Computed values

compound  space group  method  theoretical bandgap energy [eV]
Ag2SiTe2Se  Cmc21  DD-r2SCANH with spin-orbit coupling  1.12